DFT results

crystal	symmetry	functional	cell volume per atom [Å³/atom]
Hf₂Os₅B₂	P4/mmm	DFT-r2SCAN	14.0
EuMgAlO₄	R3m	DFT-r2SCAN	12.2
LuAuTe₂	R-3m	r2SCAN+rVV10	27.5
CuAuI4	C2/c	DFT-HSE06	40.9
U₅RuN₃	P4/mmm	DFT-r2SCAN	16.7
CdMnV₂O₆	Pmma	PBE+U	16.1
KNi2Te3	P-3m1	DFT-r2SCAN	28.3
NH₄PBr₄	P-1	r2SCAN+D4	19.8